Calculations on a nickel interstitial defect in ZB InP (neutral charge state) with r²SCAN yield a Ni–P distance to the 3 nearest P neighbors of 2.34 angstrom, a Ni–P bond-stretching force constant (3 nearest P neighbours) of 1.5 eV/Å², a Ni–In distance to the 3 nearest In neighbors of 2.65 angstrom and a Ni–In bond-stretching force constant (3 nearest In neighbours) of 2.2 eV/Å².